{"formula": "α-cristobalite SiO2(101) with 4.9 single silanols per nm²", "case": "etch step (*CH2)(*O)2SiF + HF(g) + HF(g) → (*CH2)(*O)SiF2 + *OH + HF(g) (HF breaking the Si-O back bond, with a second HF as the proton's relay; CH2 in place of one of the site's O neighbours), 1.63 nm² cell", "xc": "r2SCAN+rVV10", "zero-point vibrational energy (ZPVE) correction to the barrier height from the adsorbed state [eV]": -0.04, "ZPE correction to the transition-state energy relative to the separated reactants [eV]": 0.12, "ΔZPE for co-adsorption of both molecules prior to reaction [eV]": 0.16, "zero-point vibrational energy (ZPVE) correction to the reaction energy, with reactants and products at infinite separation [eV]": 0.10}
{"formula": "otherwise chlorine-terminated Si(001)-2×1 surface", "case": "reaction CH3* + H* → CH4(g) (recombinative desorption) at the two atoms of one dimer (Ge-CH3 and Ge-H), 2.36 nm² cell", "xc": "r2SCAN+rVV10", "zero-point correction to the activation barrier [eV]": -0.11, "zero-point correction to the reaction energy (to the separated products) [eV]": 0.00}
{"formula": "otherwise adsorbate-free Si(001)-(2×1)", "case": "reaction AsH* → As* + H* (decomposition of an adsorbed fragment; the group's H moves to a surface Si atom that is two bonds from its site) bridging the two atoms of one dimer (Si and Si), 2.36 nm² cell", "xc": "r2SCAN+rVV10", "zero-point correction to the activation barrier [eV]": -0.08}
{"formula": "NH₂/NH-terminated β-Si₃N₄(0001) (6.0 NH₂ nm⁻², 6.0 NH nm⁻²)", "case": "reaction N-H* + SiH3(NiPr2) → N-SiH3* + HNiPr2 (first ligand exchange), 1.50 nm² cell", "xc": "r2SCAN+rVV10", "ZPE(TS) − ZPE(adsorbed state) [eV]": -0.09, "zero-point energy correction to the transition-state energy relative to the separated reactants [eV]": -0.08, "ZPE correction to the adsorption energy of the unreacted adsorbed state [eV]": 0.01, "ZPE contribution to the overall reaction energy, with reactants and products both at infinite separation [eV]": 0.02}
{"formula": "otherwise H-passivated Ge(001)-2×1 surface", "case": "reaction SiH2* → Si* + H2(g) (elimination from an adsorbed fragment; the group's H leaves with one of its own H atoms) bridging neighbouring atoms of two dimers in one row (Ge and Ge), 2.56 nm² cell", "xc": "r2SCAN+rVV10", "zero-point correction to the activation barrier [eV]": -0.12, "ZPE correction to the reaction energy, with separated products as the final state [eV]": -0.15}